formula  symmetry  case  functional  remark  result
Co$_3$PdNi$_2$  P4/mmm  -  DFT (PBEsol)  -  elastic constant C13 174.5 GPa; elastic constant C33 310.5 GPa; elastic constant C44 149.1 GPa; largest spin moment on one atom 1.762 μB; Poisson's ratio (Hill average) 0.292; longitudinal speed of sound in a polycrystal 6.140 km/s
In$_2$GeTe$_6$  C2/c  -  DFT (PBEsol)  -  bulk modulus 15 GPa
HfNi$_3$Ge$_2$(10$\bar{1}$0) slab  P6$_3$/mmc  d$_{slab}$ = 7.0 Å  DFT (PBEsol)  -  surface energy 1.88 J/m²
RuPdGeSi  Pmn2$_1$  -  SevenNet-l3i5 (machine-learned potential)  -  volume 15.1 Å³ per atom
MgIn$_2$Bi  P4/mmm  cadmium-for-indium substitution, site fraction 1/16  DFT (r2SCAN)  -  substitution energy 0.10 eV
ZrTe3  P21/m  Br substituting for Te (site 3 of 3), 1 in 24  r2SCAN+D3(BJ)  -  substitution energy -1.05 eV
NaCaVO$_4$  Cmcm  titanium-for-vanadium substitution, site fraction 1/4  hybrid DFT (HSE06)  doubtful: it includes the strain energy of another functional's geometry  substitution energy 1.97 eV
Cd$_2$SnGeAs$_4$(100) slab  I$\bar{4}$2m  d$_{slab}$ = 14.7 Å  HISS  -  electron affinity 4.88 eV
Mg$_4$Pd$_3$  R$\bar{3}$  neutral magnesium vacancy (next to 7 Mg and 7 Pd), 28-atom cell, Mg-rich growth conditions  DFT (PBEsol)  doubtful: a label or description may not fit the structure that was computed  defect formation energy 0.18 eV
K$_2$Na$_2$HgAs$_2$  R$\bar{3}$m  -  hybrid DFT (HSE06)  -  lattice constant a 5.370 Å; lattice constant c 28.57 Å; density 3.314 g/cm³; mean distance to the nearest neighbour 2.915 Å; shortest distance between two atoms 2.480 Å
YS2  C2/m  (010) surface, 4.3 Å film  PET-OMat-S (machine-learned potential)  -  surface energy 0.55 J/m²
Co$_7$Ga$_3$  C2/m  -  hybrid DFT (HSE06)  doubtful: it includes the strain energy of another functional's geometry  energy of formation -0.19 eV per atom
Mg4Pd3In  P4/mmm  -  SOGGA11  -  density of states within about 0.4 eV of the Fermi level 0.348 states/eV per atom
ZrTa$_2$NbN$_4$  P$\bar{6}$m2  neutral nitrogen vacancy (next to 3 Nb and 3 Ta), 32-atom supercell, elemental reference states  hybrid DFT (HSE06)  doubtful: it includes the strain energy of another functional's geometry  defect formation energy 3.27 eV
Ti$_5$AuIn$_4$  P4/mmm  -  DFT (PBEsol)  -  energy of formation -0.27 eV per atom
ScBiRu2O6  R3  neutral O interstitial, 30-atom cell  DFT (LDA)  doubtful: the average over energy may be far from the value at the Fermi level itself, and can even change the other way  density of states within about 0.4 eV of the Fermi level 0.624 states/eV per atom